Calculations on Sc2CoCGe (space group C2/m) with GGA-PBEsol yield an E_form of -0.5 eV/atom.
With GGA-PBEsol, we obtain for Ca2Sr2SiGe (space group P-4m2) an E_form of -0.5 eV/atom.
Calculations on CaAu4Pt2 (space group I4/mmm) with GGA-PBEsol yield an E_form of -0.4 eV/atom.
Calculations on Hg4S2SeTe (space group P3m1) with r²SCAN yield an E_form of -0.2 eV/atom.